* monoclinic Bi3O4HS (C2/m): r²SCAN+rVV10 average volume per atom 15.3 Å3/atom
* triclinic InLuRb2Br6 (P1): r²SCAN+rVV10 net magnetic moment μ 0.00 Bohr magnetons per atom
* tetragonal sodium orthophosphate (I-42d): r²SCAN, harmonic minimum optical phonon frequency at q = 0 (r2SCAN, imaginary given as negative) 41 1/cm, largest vibrational wavenumber at the Brillouin-zone centre (r2SCAN, LO shift omitted) 1031 1/cm, lowest cell-doubling phonon frequency (r2SCAN, negative if imaginary) 30 1/cm, phonon cutoff frequency from r2SCAN 1089 1/cm
* NaMoF4 (P21/c): r²SCAN ΔEf -2.75 eV atom⁻¹
* monoclinic V3ScKO5 (P2/m): r²SCAN+U (remark: the magnetic order is undecided) largest atomic magnetic moment 2.22 μB, magnetization 0.15 T, FM stabilisation energy against the most favourable competing order -237 meV per magnetic atom
* orthorhombic EuTlI3 (Cmcm): GGA-PBE ΔEf -1.25 eV atom⁻¹
* monoclinic AuCa2C2 (C2/m): GGA-PBE average volume per atom 20.3 Å3/atom
* tetragonal ZrMnN (P4/mmm): r²SCAN+rVV10 net magnetic moment μ 0.47 Bohr magnetons per atom
* orthorhombic strontium metasilicate (P212121): r²SCAN ΔEf -3.23 eV atom⁻¹; vs experiment: SrSiO3 (C2/c): formation enthalpy -1633.9 kJ/mol (298 K)
* tetragonal CuRbF4 (I4/mcm): HSE average volume per atom 14.7 Å3/atom
* orthorhombic Ni5CaGe3 (Cmcm): r²SCAN calculated bandgap energy 0.00 eV
* B2 IrY, (110) surface plane: r²SCAN workfunction 3.74 eV